Computed values

| Compound | Symmetry | Theory | Result |
|---|---|---|---|
| FeRuIrGe | F-43m | r²SCAN | interband part of Im ε(ω) at a photon energy of 0.5 eV 8.2; interband part of Im ε(ω) at a photon energy of 0.75 eV 12; interband part of Im ε(ω) at a photon energy of 1 eV 16; interband part of Im ε(ω) at a photon energy of 1.25 eV 17; interband part of Im ε(ω) at a photon energy of 1.5 eV 18; interband part of Im ε(ω) at a photon energy of 2 eV 27 |
| tetragonal NPtTa2V | P4/mmm, no. 123 | r²SCAN | ρλ along the worst axis 19.8 ×10⁻¹⁶ Ω m² |
| orthorhombic Al3V12Zn | Pmmm, no. 47 | r²SCAN | Fermi-level DOS projected onto V 3d orbitals (per eV per V atom) 1.19; Fermi-level DOS projected onto Zn 3d orbitals (per eV per Zn atom) 0.042; Fermi-level DOS projected onto Al 3p orbitals (per eV per Al atom) 0.20 |
| orthorhombic AsLaOSr | Pmc21, no. 26 | r2SCAN+rVV10 shifted to the HSE06 gap | long-wavelength index of refraction 2.69; high-frequency dielectric constant ε_∞ 7.25; refractive index at a wavelength of 589 nm 2.94; birefringence in the long-wavelength limit 0.300; birefringence value (Δn) at λ = 589 nm 0.483; lowest photon energy with direct absorption coefficient α_dir ≥ 1 μm⁻¹ 1.02 eV |
| monoclinic F4K2Pd | C2/m, no. 12 | r²SCAN | compression modulus 31 GPa |
| monoclinic Al2Br6I2Ti | C2/m, no. 12 | r2SCAN+U+rVV10 | m*_DOS (electrons) 11 m_e; effective density of states for electrons at T = 300 K 9.1e+20 cm^-3; gap to the next-higher conduction band in the same spin channel 0.50 eV; valence band DOS mass 14 m_e; 300 K effective density of valence-band states N_V 1.3e+21 cm^-3; separation of the two highest valence bands in the VBM spin channel 0.10 eV |
| triclinic C13H10BrClN2PdS | P-1, no. 2 | HSE06 | computed bandgap energy 2.31 eV |
| hexagonal Al3Nb2Pt | P63/mmc, no. 194 | r²SCAN | reflectance at 450 nm 52 %; reflectance at 550 nm 50 %; reflectance at 633 nm 51 %; reflectance at 650 nm 51 % |